RPBE//r2SCAN+rVV10 gives β-Si3N4(10-10) bearing 4.5 NH2 and 4.5 NH per nm², following the adsorption of 6.0 HF per nm² (cell area 1.32 nm²) a shift of the vacuum level from the unmodified surface (against the potential deep in the slab) of -0.02 eV.

HSE06//r2SCAN+rVV10 predicts that Si(100)-(2×1), with one Br on each dimer atom, after replacing 3.4 Br per nm² by F (1.18 nm² cell) (remark: r2SCAN+rVV10 missed its lab check on level shifts) has a shift of the vacuum level from the unmodified surface (against the potential deep in the slab) of 0.33 eV.

HSE06//r2SCAN+rVV10 gives initially bare GaAs(110), after adsorbing 4.4 H per nm² (1.35 nm² cell) (remark: r2SCAN+rVV10 missed its lab check on level shifts) a shift of the vacuum level from the unmodified surface (against the potential deep in the slab) of -0.13 eV.

r2SCAN+rVV10 predicts that the surface obtained from bare a-InGaZnO4 by exchanging 6.0 O per nm² for 2 Cl apiece (cell area 1.16 nm²) (remark: a rebuilt layer, which a real surface needn't reach; one patch of a glass that a learned potential made) has a shift of the vacuum level from the unmodified surface (against the potential deep in the slab) of 1.41 eV.

HSE06//r2SCAN+rVV10 predicts that a rearranged form of bare monoclinic ZrO2(001), after replacing 0.9 O per nm² by S (cell area 1.07 nm²) has a shift of the vacuum level from the unmodified surface (against the potential deep in the slab) of 0.10 eV.

rev-vdW-DF2//r2SCAN+rVV10 predicts that initially adsorbate-free hexagonal La2O3(0001) bearing 7.5 adsorbed HF per nm² (cell area 1.20 nm²) (remark: a rebuilt layer, which a real surface needn't reach) has a shift of the vacuum level from the unmodified surface (against the potential deep in the slab) of -2.11 eV.

RPBE//r2SCAN+rVV10 gives GaN(10-10):OH,H (one OH per top Ga, one H per top N) + 8.1 HCl nm⁻² (cell area 0.99 nm²) (remark: a rebuilt layer, which a real surface needn't reach) a shift of the vacuum level from the unmodified surface (against the potential deep in the slab) of 1.79 eV.

rev-vdW-DF2//r2SCAN+rVV10 predicts that the clean In0.5Ga0.5As(110) surface after uptake of 11.0 Cl atoms/nm² (cell area 1.46 nm²) (remark: a rebuilt layer, which a real surface needn't reach; r2SCAN+rVV10 missed its lab check on level shifts; the alloy is an ordered stand-in) has a shift of the vacuum level from the unmodified surface (against the potential deep in the slab) of 1.79 eV.

RPBE//r2SCAN+rVV10 predicts that HBr/TiO2(110) (rutile, 3.5 molecules nm⁻² adsorbed on the clean surface) (cell area 1.15 nm²) (remark: a rebuilt layer, which a real surface needn't reach; sensitive to the slab's thickness) has a shift of the vacuum level from the unmodified surface (against the potential deep in the slab) of 0.57 eV.

rev-vdW-DF2//r2SCAN+rVV10 predicts that AlN(10-10):F,H (one F per top Al, one H per top N) with 2.2 N nm⁻² each swapped for 3 F (cell area 0.93 nm²) (remark: a rebuilt layer, which a real surface needn't reach) has a shift of the vacuum level from the unmodified surface (against the potential deep in the slab) of 0.27 eV.

rev-vdW-DF2//r2SCAN+rVV10 gives initially unpassivated 4H-SiC(11-20) with 3.7 nm⁻² adsorbed Cl (cell area 1.07 nm²) (remark: r2SCAN+rVV10 missed its lab check on level shifts) a shift of the vacuum level from the unmodified surface (against the potential deep in the slab) of 0.52 eV.

rev-vdW-DF2//r2SCAN+rVV10 predicts that hydroxylated MgO(111) with 1.1 of its 13.1 bridging OH groups per nm² replaced by F (cell area 0.92 nm²) has a shift of the vacuum level from the unmodified surface (against the potential deep in the slab) of 0.26 eV.

rev-vdW-DF2//r2SCAN+rVV10 gives hydroxylated rutile SnO2(110) bearing 4.7 terminal and 4.7 bridging OH nm⁻², in which Br has replaced 9.3 OH nm⁻² (cell area 1.29 nm²) (remark: sensitive to the slab's thickness) a shift of the vacuum level from the unmodified surface (against the potential deep in the slab) of 0.24 eV.

rev-vdW-DF2//r2SCAN+rVV10 predicts that TiO2-terminated tetragonal SrTiO3(001), initially clean, with 7.4 HCl nm⁻² adsorbed (cell area 1.21 nm²) (remark: a rebuilt layer, which a real surface needn't reach) has a shift of the vacuum level from the unmodified surface (against the potential deep in the slab) of 0.81 eV.

rev-vdW-DF2//r2SCAN+rVV10 predicts that Ge(100)(2×1)-Cl (one Cl atop each dimer atom) with 0.8 F per nm² substituted for Cl (cell area 1.28 nm²) (remark: r2SCAN+rVV10 missed its lab check on level shifts) has a shift of the vacuum level from the unmodified surface (against the potential deep in the slab) of 0.07 eV.

RPBE//r2SCAN+rVV10 predicts that initially clean rutile GeO2(110) with 0.9 O atoms per nm² each replaced by 2 F atoms (cell area 1.07 nm²) (remark: sensitive to the slab's thickness) has a shift of the vacuum level from the unmodified surface (against the potential deep in the slab) of 0.24 eV.

r2SCAN+rVV10 predicts that a-HfO2 (6.7 OH/nm²) with 1.7 HCl/nm² adsorbed (cell area 1.20 nm²) (remark: a rebuilt layer, which a real surface needn't reach; one patch of a glass that a learned potential made) has a shift of the vacuum level from the unmodified surface (against the potential deep in the slab) of 0.78 eV.

r2SCAN+rVV10 gives a rearranged form of fluorinated α-Al2O3(1-102), with terminal F and bridging F, after adsorbing 3.3 HF per nm² (1.22 nm² cell) (remark: a rebuilt layer, which a real surface needn't reach) a shift of the vacuum level from the unmodified surface (against the potential deep in the slab) of 0.77 eV.

HSE06//r2SCAN+rVV10 gives α-quartz SiO2(0001) carrying 9.7 F/nm², where 0.7 O/nm² were each replaced by 2 F (cell area 1.44 nm²) a shift of the vacuum level from the unmodified surface (against the potential deep in the slab) of 0.01 eV.